Simulation summary

- Nb<sub>12</sub>Ga<sub>3</sub>EuO<sub>35</sub>F (P1), (001) face: r2SCAN (remark: perhaps lowered by a distortion) surface formation energy 0.7 J/m²
- Sn<sub>11</sub>Mg<sub>4</sub>Te<sub>16</sub> (P4/mmm), (001) face: r2SCAN+rVV10 surface formation energy 0.3 J/m²
- Ni12Ge3Te2 (I-4m2), (001) surface, no spin: r2SCAN+rVV10 surface formation energy 0.6 J/m²
- InCd<sub>6</sub>Tl<sub>2</sub>Li<sub>3</sub>Te<sub>4</sub>Se<sub>8</sub> (P2), (010) face: r2SCAN+rVV10 surface formation energy 0.4 J/m²
- Os<sub>4</sub>NdP<sub>12</sub> skutterudite, (301) face: r2SCAN surface formation energy 1.6 J/m²
- Cu<sub>3</sub>Co<sub>4</sub>Ti<sub>4</sub>Mg<sub>3</sub>Sb<sub>7</sub> (R3), (41-50) face, no spin: r2SCAN (remark: may be polar) surface formation energy 1.4 J/m²
- Ca<sub>2</sub>SF<sub>2</sub> (P-3m1), (0001) face: r2SCAN surface formation energy 0.5 J/m²
- Al<sub>5</sub>Re<sub>3</sub>Sm<sub>4</sub> (P2<sub>1</sub>), (011) face: r2SCAN surface formation energy 1.3 J/m²